According to LAK, InPdCa2 (space group P4/mmm) (remark: doubtful: it includes the strain energy of another functional's geometry) has a formation energy of -0.56 eV per atom.
At the PET-OMAD-S (machine-learned potential) level, rock-salt MgSe (space group Fm-3m) (+2.4% uniaxial strain along [001]) shows a V/N of 20.5 Å³/atom.
At the PBEsol level, PtTiSi (space group P63mc) shows a ρ(300 K) of 49.5 μΩ cm.
At the r2SCAN level, ZnHg2Cd2Se5 (space group R3m) (remark: without LO-TO splitting) shows a maximum zone-center phonon frequency (no LO-TO splitting) of 219 cm-1.
At the HSE06 level, BiZnBaH (space group P3m1) shows a ρ_calc of 6.921 g cm⁻³, a mean nearest-neighbour distance of 2.234 angstrom, an a of 4.656 angstrom, a c lattice constant of 5.273 angstrom and a first-shell ⟨d⟩ at the Zn site of 1.718 angstrom.
According to HSE06, PbCd5Te3S3 (space group P1) has a calculated energy gap of 1.95 eV.
At the HSE06 level, Ga4V2Zn (space group I4/mmm) shows a lowest zone-center optical phonon frequency (negative if imaginary) of -39.05 cm-1.
According to LAK, ScInN2 (space group C2/m) (remark: doubtful: it includes the strain energy of another functional's geometry) has a formation energy of -0.99 eV per atom.
According to PET-OMat-S (machine-learned potential), TiVGe (space group P4/nmm) has a lowest zone-center optical phonon frequency (negative if imaginary) of 117.7 cm-1.
At the PBEsol level, GaAl3Nb4Zr4 (space group Amm2) shows a formation energy of -0.33 eV per atom.
According to PBEsol, SbTeSe4 (space group P2/m) (remark: doubtful: the cell and its end members may not have kept one structure) has a mixing energy relative to SbTe5 and SbSe5 in the P2/m structure of -43.77 meV/atom.
At the GW (G₀W₀@PBE) level, Cs2ZnSiTe4 (space group I-42m) shows a calculated E_g^dir of 2.718 eV.